Simulation summary

| compound | symmetry | functional | result |
|---|---|---|---|
| tetragonal MnFe2IrB2 | I4_1md, no. 109 | r²SCAN | crystal density 10.43 g/cc; E_compound − E_competing phases 102 meV/atom; crystal binding energy relative to isolated atoms 5.59 eV per atom; D(EF) 0.62 per eV per atom |
| triclinic Rb7TlGe7SiTe12 | P1, no. 1 | r²SCAN+rVV10 | crystal density 4.74 g/cc; E_compound − E_competing phases 121 meV/atom; crystal binding energy relative to isolated atoms 3.03 eV per atom |
| Mo2PdCu | Pmm2 | r²SCAN | crystal density 10.46 g/cc; E_compound − E_competing phases 194 meV/atom; crystal binding energy relative to isolated atoms 4.68 eV per atom; D(EF) 0.59 per eV per atom |
| rhombohedral Zn3AlCrN4 | R3m, no. 160 | r²SCAN | crystal density 5.17 g/cc; E_compound − E_competing phases 205 meV/atom; crystal binding energy relative to isolated atoms 3.79 eV per atom; D(EF) 0.07 per eV per atom |
| tetragonal CaAg2S2 | I4_1/amd, no. 141 | r²SCAN | crystal density 4.92 g/cc; E_compound − E_competing phases 49 meV/atom; crystal binding energy relative to isolated atoms 3.76 eV per atom |
| GeB2Se5 | I41/a | r²SCAN+rVV10 | crystal density 3.76 g/cc; E_compound − E_competing phases 58 meV/atom; crystal binding energy relative to isolated atoms 3.95 eV per atom |
| triclinic Sr3Fe3N5 | P-1, no. 2 | r²SCAN | crystal density 5.11 g/cc; E_compound − E_competing phases -64 meV/atom; crystal binding energy relative to isolated atoms 4.59 eV per atom |
| WSi | Pm-3m | r²SCAN | crystal density 12.57 g/cc; crystal binding energy relative to isolated atoms 6.10 eV per atom; D(EF) 1.229 per eV per atom |